DFT results

When CuAgSbO3 (Pc) is calculated with PET-OMat-S+D3(BJ) (machine-learned potential), the volume per atom is 13.3 Å³ per atom.
We ran mTASK on CdCr2VO6 (R3) (remark: doubtful: the run may have ended in a false, metastable or unconverged electronic or spin state) and found that its calculated energy band gap is 0.00 eV.
When ZrCo5Al2 (R-3m) is calculated with GGA-PBEsol (remark: doubtful), the E_f is -0.32 eV atom⁻¹.
When Ge5Si4C3 (Pm) is calculated with SevenNet-0 (machine-learned potential), the E_f is 0.38 eV atom⁻¹.
When Al2Fe3Si (P-3m1) (+2% biaxial strain in (0001), no Poisson relaxation) is calculated with SevenNet-l3i5 (machine-learned potential), the E_strained − E_unstrained is 14.83 meV/atom and the avg. in-plane stress (+ = tension) is 10.03 GPa.
When Al3CuPt (I4mm) is calculated with HSE06 hybrid DFT, the density of states N(E) averaged over approximately EF ± 0.2 eV is 0.172 states/eV per atom.
We ran rigid-ion Morse (force field) on NiBaO2 (P3121) and found that its compression modulus is 74 GPa.
When InGaScBN4 (Pm) is calculated with r2SCAN meta-GGA, the average electron effective mass is 0.24 m_e.
When AlAgSe2O8 (C2/m) (at p = 6 GPa) is calculated with TPSS, the average electron effective mass is 0.45 m_e.
When ScSiIO6 (P312) is calculated with WC, the volume per atom is 10.8 Å³ per atom.
When 4H-zinc(II) sulfide (+0.5% equibiaxial strain in (11-20)) is calculated with evGW@r²SCAN, the calculated energy band gap is 3.93 eV. Measurements on unstrained ZnS (4H, P63mc) find a band gap of 3.85 eV.
We ran rVV10 on thiourea (CH4N2S) phase VI (Pnma) (at 4 GPa) and found that its hole eff. mass (directional harmonic avg.) is 1.601 m_e.
We ran HSE06 hybrid DFT on ordered SnS0.2Te0.8 (Imm2) and found that its calculated energy band gap is 0.37 eV.
When strontium tin oxide (SrSnO3) (Imma) (+2% biaxial strain in (100), no Poisson relaxation) is calculated with HSE06 hybrid DFT, the onset energy of strong light absorption (abs. coeff. 10/μm) is 4.462 eV, the R at 589 nm is 9.985 %, the index of refraction at 589 nm is 1.924, the 589 nm extinction coefficient is 0.000, the index of refraction at 193 nm is 2.101 and the 193 nm extinction coefficient is 0.272.
When tetragonal strontium nickel tungstate (uniaxial strain ∥ [001]: -1%) is calculated with vdW-DF-cx (remark: doubtful), the average electron effective mass is 0.73 m_e.
We ran GGA-PBEsol on MgRb2Br2Cl2 (I4/mmm) and found that its lowest optical phonon frequency at Γ (imaginary shown as negative) is 47.23 cm^-1, its ⟨ε∞⟩ is 2.866, its n∞ (orientational average) is 1.693 and its extraordinary minus ordinary refractive index is 0.006.